| Compound | Case | Theory | Remark | log10 k_b (s⁻¹ per site, unit coverages) at 300 °C |
|---|---|---|---|---|
| surface step Si(CH3)(CHCH2)* → SiCHCH2* + CH3* on aluminum/copper-terminated θ-CuAl2(101) | - | harmonic transition-state theory on r²SCAN+rVV10//rev-vdW-DF2 | the same calculation in rev-vdW-DF2 missed its lab check on barriers | 1.1 |
| CO2(ads) → CO(ads) + O(ads) on Ir(211) at an O precoverage of 9.1 nm⁻² | 1.09 nm² cell | harmonic transition-state theory on r²SCAN+rVV10//rev-vdW-DF2 | the same calculation in rev-vdW-DF2 missed its lab check on clean surfaces' barriers; the layer rearranges into a higher form than its reference, and a lower one may exist; the layer has a lower arrangement that the search missed; the search may have missed a lower arrangement of the layer | 5.1 |